Simulation summary

Calculations on MgSc2GeO6 (#146) with r2SCAN yield a mean atomic volume of 11 A^3/atom. Calculations on MgSnO3 (#63) with WC (remark: doubtful: it includes the strain energy of another functional's geometry) yield an E_f of -2.0 eV per atom. Calculations on Mg3Zn2Se5 (I-4m2) with SevenNet-l3i5 (machine-learned potential) yield a GH of 16.77 GPa, an E_VRH of 44.95 GPa, an elastic constant C11 of 74.47 GPa, an elastic constant C12 of 24.61 GPa, an elastic constant C13 of 40.30 GPa and an elastic constant C33 of 61.24 GPa. With r2SCAN, we obtain for RuPb2 (#140) (at 4.5 GPa) a lattice parameter along the a axis of 6.558 angstrom, a c of 5.846 angstrom, a ρ_calc of 13.62 g/cm^3, an average nearest-neighbor distance of 2.851 angstrom, a minimum first-shell distance around Ru of 2.851 angstrom and a maximum distance from Ru to its first-shell neighbors of 2.923 angstrom. In the lab, unstrained TiSi2 (Fddd) shows a plasma energy of 4.2 eV (optical). Calculations on C54 TiSi2 (Fddd) (+1% biaxial strain in the (010) plane) with r2SCAN yield a DOS near EF (about ±0.2 eV) of 0.351 states/eV per atom, a direction-averaged ωp of 5.257 eV, a product of resistivity and electron mean free path, averaged over directions of 12.27 10⁻¹⁶ Ω m², an elastic strain energy of 4.136 meV/atom and an average of the two in-plane principal stresses (tension taken as positive) of 4.500 GPa. Calculations on LuGaAl2O6 (#160) with PBEsol (remark: without LO-TO splitting) yield a highest phonon wavenumber at q = 0 (without LO–TO splitting) of 714 cm-1. With Tersoff (force field), we obtain for GaAs (#136) a min. optical phonon freq. at Γ (imag. as negative) of 28.65 cm-1. With PBEsol, we obtain for Rb2Mg3SiAs4 (C222) (remark: doubtful) an average electronic part of the relative permittivity of 7.529 and a directionally averaged long-wavelength refractive index of 2.744. With optB88-vdW, we obtain for CsKAuP (#11) a calculated energy band gap of 0.9 eV. With LDA, we obtain for CdScSe2 (#166) an E_f of -1.1 eV per atom. Calculations on Sr2TiAlO6 (#225) with r2SCAN yield a mean atomic volume of 11 A^3/atom. With Stillinger-Weber (force field), we obtain for Zn5S3Te2 (#5) (+3% uniaxial strain along [010], other dimensions held) (remark: without LO-TO splitting) a highest phonon wavenumber at q = 0 (without LO–TO splitting) of 427 cm-1. With PBEsol, we obtain for MgTiF6 (#225) (remark: doubtful) a CBM effective mass of 5.79 m₀. With PBEsol, we obtain for Mg3BN3 (P63/mmc) (+3% uniaxial strain along [1-100], other dimensions held) a min. optical phonon freq. at Γ (imag. as negative) of 49.94 cm-1. With r2SCAN, we obtain for InGa2P3 (#119) (+1.2% biaxial strain in the (001) plane) an elastic strain energy of 2.330 meV/atom and an average of the two in-plane principal stresses (tension taken as positive) of 1.468 GPa. With HSEsol+SOC, we obtain for SbGeSi6 (R3) a calculated energy band gap of 0.0 eV.